Simulation summary

With PBEsol ΔSCF on r²SCAN+rVV10 geometries, we obtain for a C atom (bonded to 3 H and Al; one of 2 alike) of intact adsorbed AlMe2Cl on α-quartz SiO<sub>2</sub>(0001) surface at a geminal hydroxyl coverage of 9.7 nm⁻² (coverage 0.70 per nm²) (remark: its lab check passed, but had no case like this) a core-level C 1s binding energy (from the vacuum level of the adsorbate-free surface, calibrated to one measured line) of 288.60 eV.